{"formula": "amorphous-phase InGaZnO4", "case": "Ga atom (neighbours O at 1.80, 1.88 and 1.90 Å; H at 1.58 Å; nearest metal Zn at 3.23 Å; 1.58 Å from the defect) at an O vacancy holding one H (charge -1; as H on metal; the missing O was bonded to 2 Ga and 1 Zn; nearest metals Zn at 1.6 Å, Ga at 1.8 Å, Ga at 1.9 Å, Zn at 3.2 Å and In at 3.3 Å)", "xc": "LAK ΔSCF on r²SCAN geometries", "remark": "not checked against measurements; a learned potential made the glass; it may ionize in a larger cell; metals trap two of the electrons, and in HSE06 such forms are almost never as stable as charge +1; without the cell's charged background, about 0.2 eV higher per unit of positive charge", "Ga 2p core-level shift (CLS) from the mean Ga binding energy in the pristine film [eV]": -0.14}